Simulation summary

diffusion of Zr along the coincidence interface between Ir(111) and Ti-terminated TiN(111), matched at 16:13 surface cells, rotated by 13.9°, TiN strained by 0.8% and 0.8% / PBEsol (remark: the same calculation in r2SCAN missed its lab check; an idealized interface; metastable, as the host can rebuild around the defect) / energy of substitutional Zr paired with an Ir-site vacancy, relative to the lowest-energy Zr state there: 1.19 eV